Calculated properties

According to DFT (PBE), Fe2CoPt3Ni2 [Fmm2] (remark: doubtful: it includes the strain energy of another functional's geometry) has an energy of mixing ΔE_mix (reference states: FePt2Ni and FeCo2Ni, both in space group Pmm2) of -1.345 meV/atom.